{"compound": "adsorbed layer of atomic oxygen on the Si/Ti-terminated Ti5Si3(0001) surface", "system": "θ_O = 10.4 atoms/nm²", "method": "r2SCAN+rVV10 on rescaled rev-vdW-DF2 geometries", "remark": "the same calculation in rev-vdW-DF2 missed its lab check on pure metals; the slab may have a lower magnetic state; metastable, as a structure with one of the layer's atoms under the surface lies lower", "average O adsorption energy referenced to gaseous H2O less H2, negative if exothermic [eV]": -1.78}
{"compound": "layer of atomic O on the Ru/Si-terminated CsCl-type RuSi(110) surface", "system": "θ_O = 9.6 atoms/nm²", "method": "RPBE on rescaled rev-vdW-DF2 geometries", "remark": "the same calculation in rev-vdW-DF2 missed its lab check on pure metals; the layer reconstructs the surface, and other reconstructions may be lower; metastable, as a structure with another adatom moved lies lower", "average O adsorption energy referenced to gaseous H2O less H2, negative if exothermic [eV]": 0.14}